- gas-phase dissociative ionization e⁻ + Mo(CO)4(NMe3) → Mo(CO)3(NMe3) + CO⁺ + 2 e⁻: ωB97M-V//ωB97X-D3(BJ) (remark: not checked against measurements) thermodynamic energy threshold E_thr at 0 K 15.65 eV
- dissociative electron capture by In(OH) to form In + OH⁻ in the gas phase: CCSD(T)//ωB97X-D3(BJ) (remark: not checked against measurements) thermodynamic energy threshold E_thr at 0 K 2.27 eV
- dipolar dissociation (DD) channel e⁻ + InBr2I → I⁻ + [InBr2]⁺ + e⁻ (gas phase): r²SCAN-D4//ωB97X-D3(BJ) (remark: not checked against measurements) thermodynamic energy threshold E_thr at 0 K 7.45 eV
- gas-phase ion-pair formation e⁻ + TiF(NMe2) → TiF⁺ + NMe2⁻ + e⁻: B2GP-PLYP-D3(BJ)//ωB97X-D3(BJ) (remark: not checked against measurements) thermodynamic energy threshold E_thr at 0 K 10.03 eV